First-principles data

w-aluminum nitride, H(i)-Ti(Al) pair, charge +1, spin 1/2, about Cs symmetry, nucleus: N with 3 Al at 1.88 to 1.89 Å and 1 Ti at 2.07 Å, 2.07 Å from the atom with the most spin; r²SCAN on HSE06 geometries (remark: this charge is never the stable one); quadrupole coupling eQVzz/h of ¹⁴N: 0.24 MHz; net spin on the atom (in its Voronoi cell): 0.032 electrons